Calculations on SnPtSe4 (P-3m1) with WC yield a density of states within about 0.2 eV of the Fermi level of 0.158 states/eV per atom.
With AM05, we obtain for nickel(II) sulfide (NiS) (P4/nmm) (under an applied pressure of 2 GPa) a density of states within about 0.2 eV of the Fermi level of 1.061 states/eV per atom and a mean Fermi velocity of 3.362 10⁵ m/s.
With PBE, we obtain for HfTaCSi (R3m) a density of states within about 0.2 eV of the Fermi level of 0.559 states/eV per atom and a mean Fermi velocity of 4.443 10⁵ m/s.
With r2SCAN+D4, we obtain for indium monoselenide (InSe) (P6_3/mmc) a density of states within about 0.2 eV of the Fermi level of 0.311 states/eV per atom, a mean Fermi velocity of 8.074 10⁵ m/s and an energy relative to the R3m structure of 147.6 meV/atom.
Calculations on rock-salt titanium nitride (Fm-3m) (+3% (110) biaxial strain, out-of-plane dimension fixed) with PBE yield a density of states within about 0.2 eV of the Fermi level of 0.466 states/eV per atom, a mean Fermi velocity of 6.477 10⁵ m/s, an energy relative to the unstrained cell of 33.04 meV/atom and a mean in-plane stress, positive in tension of 17.45 GPa.
With PW91, we obtain for VTaO4 (Cmmm) (under an applied pressure of 10 GPa) a density of states within about 0.2 eV of the Fermi level of 0.540 states/eV per atom, a spin polarisation near the Fermi level of 93.47 % and a largest spin moment on one atom of 1.724 μB.
With r2SCAN+rVV10, we obtain for Ni3Au3Sn2 (R-3m) (ε_biax = +1% in the (10-10) plane) a density of states within about 0.2 eV of the Fermi level of 0.444 states/eV per atom.
Calculations on ordered Hf0.5Zr0.25Ti0.25N (Cm) (ε_biax = +1.5% in the (010) plane) with PBE yield a density of states within about 0.2 eV of the Fermi level of 0.368 states/eV per atom, an energy relative to the unstrained cell of 7.857 meV/atom and a mean in-plane stress, positive in tension of 7.253 GPa.
With rVV10, we obtain for C15 Laves phase TaV2 a density of states within about 0.2 eV of the Fermi level of 1.319 states/eV per atom.
Calculations on Co2PtNiSi4 (Pm) with PBE yield a density of states within about 0.2 eV of the Fermi level of 0.308 states/eV per atom.
With PBE, we obtain for AuInO2 (P3m1) a density of states within about 0.2 eV of the Fermi level of 0.422 states/eV per atom and a mean Fermi velocity of 2.342 10⁵ m/s.
Calculations on TaMoTe4 (P-6m2) with LDA (VWN) yield a density of states within about 0.2 eV of the Fermi level of 0.564 states/eV per atom.
Calculations on WC-type niobium nitride (P-6m2) (under an applied pressure of 2.5 GPa) with PBEsol yield a density of states within about 0.2 eV of the Fermi level of 0.117 states/eV per atom.
With AM05, we obtain for Nb6CN2 (P-3m1) (remark: doubtful: the average over energy may be far from the value at the Fermi level itself, and can even change the other way) a density of states within about 0.2 eV of the Fermi level of 0.431 states/eV per atom.
With PBE, we obtain for Si3CGe2 (I-4m2) (remark: doubtful) a density of states within about 0.2 eV of the Fermi level of 0.076 states/eV per atom.
Calculations on C15 ZrV2 (ε_biax = -0.5% in the (110) plane) with SCAN yield a density of states within about 0.2 eV of the Fermi level of 1.905 states/eV per atom, an energy relative to the unstrained cell of 0.037 meV/atom and a mean in-plane stress, positive in tension of -0.252 GPa.
With PBEsol, we obtain for A15 Ta3Sn (ε_biax = +2.4% in the (001) plane) a density of states within about 0.2 eV of the Fermi level of 1.039 states/eV per atom, an energy relative to the unstrained cell of 19.37 meV/atom and a mean in-plane stress, positive in tension of 7.738 GPa.
Calculations on ZrSiTe (P4/nmm) with revPBE (remark: doubtful) yield a density of states within about 0.2 eV of the Fermi level of 0.090 states/eV per atom.
With PBE+D3(BJ), we obtain for Ca2ZnBi2 (Ibam) a density of states within about 0.2 eV of the Fermi level of 0.109 states/eV per atom.
Calculations on LiCd (Fd-3m) (fixed LiAl cell) with r2SCAN yield a density of states within about 0.2 eV of the Fermi level of 0.280 states/eV per atom and a mean Fermi velocity of 11.67 10⁵ m/s.
With TPSS, we obtain for hexagonal close-packed ruthenium a density of states within about 0.2 eV of the Fermi level of 0.837 states/eV per atom and a mean Fermi velocity of 6.312 10⁵ m/s.
Calculations on LaMnAu2 (P4/mmm) (ε_biax = +2% in the (001) plane) with r2SCAN yield a density of states within about 0.2 eV of the Fermi level of 0.617 states/eV per atom, a mean Fermi velocity of 4.733 10⁵ m/s, a spin polarisation near the Fermi level of -27.15 % and a largest spin moment on one atom of 4.171 μB.
With PBEsol, we obtain for Sn3Pb3Si2 (Pmm2) (under an applied pressure of 0.5 GPa) a density of states within about 0.2 eV of the Fermi level of 0.185 states/eV per atom.
Calculations on a 2D sheet of TiSnSe4 (ε_biax = +1% in plane) with rSCAN (remark: doubtful) yield a density of states within about 0.2 eV of the Fermi level of 0.182 states/eV per atom.